Simulation summary

Calculations on the ligand transfer F* + HCOOH → HCOO* + HF, which hands HCOO to a top Mg atom (originally bonded to 5 F) on MgF2(110) slab (1.58 nm² cell) with r²SCAN+rVV10 yield an O-Mg separation at the saddle point (bond formed in the reaction) of 2.12 Å, a H-F separation at the saddle point (bond formed in the reaction) of 1.69 Å, a H-O separation at the saddle point (bond broken in the reaction) of 0.99 Å and a lower limit of the imaginary vibrational frequency at the transition state of 83 cm^-1.